Computed values

Crystal, System, Functional, Remark, Result
fluorinated rutile TiO₂(110) with terminal and bridging F coverages of 5.2 and 5.2 nm⁻², "surface Ti atom (bonded to 4 O and 2 F, and to O of the adsorbate; 1.5 Å below the adsorbate-free surface's top heavy atom) beside intact adsorbed MeOH, adsorbed at a surface density of 0.87 × 10¹⁴ per cm²", PBEsol ΔSCF on r²SCAN+rVV10 geometries, "its lab check passed, but had no case like this; one of several forms of this termination; the surface is metastable, as it has a lower form; its calibration, in a metal, may not carry over; less sure, as electrons probably drifted into a level that the hole pulls down; functionals disagree widely; less sure for a transition metal in a compound", "Ti 2p3/2 core-level binding energy (CLBE, from the surface's pre-adsorption vacuum level, aligned to one measured peak) 465.23 eV"
amorphous gallium zinc oxide with an atomic Ga:Zn ratio of 1:5, "Zn atom (bonded to 4 O; 3.57 Å from the defect) at an O vacancy (charge 0; the missing O was bonded to 1 Ga and 2 Zn; nearest metals Ga at 1.5 Å, Zn at 1.5 Å, Zn at 2.2 Å, Zn at 3.2 Å and Zn at 3.6 Å)", LAK on r²SCAN geometries, such values missed their lab check; a learned potential made the glass, C_Q(⁶⁷Zn) 19.3 MHz